[HSEsol] SrAu₃Sn₃ (Pmmn): electronic DOS in a window of about ±0.4 eV centered on the Fermi energy = 0.292 states/eV per atom
[MACE-MPA-0 (machine-learned potential)] TaNbGe (Pnma), In-on-Ge substitution (In_Ge), 1 in 8: substitution energy E_sub = 2.31 eV
[hybrid DFT (HSE06)] BaPtGe₃ (100) surface (I4mm), 6.8 Å film: calculated band gap = 0.00 eV
[SevenNet-0 (machine-learned potential)] NbMo2Al8 (C2/m), (100) surface, 13.6 Å film: surface energy σ = 1.49 J m-2